DFT (r2SCAN) predicts that heavily doped GaP (F-43m) with 1.56% substitution of P by Te ([Te] = 3.9×10²⁰ cm⁻³) (neutral dopants in a periodic supercell, undoped r2SCAN lattice parameters, without SOC) (remark: not checked against measurements) has an E_F − E_C (rigid-band approximation, undoped host at the same electron concentration) of 0.141 eV and a density of states at the Fermi energy for a rigid-band model of the pristine host with equal electron density of 4.3e+21 per eV per cm³.